First-principles data

HfZr3Ga4 in Cm by PET-OMAD-S (machine-learned potential) -> lowest zone-centre optic mode frequency (negative when imaginary) 73.75 cm-1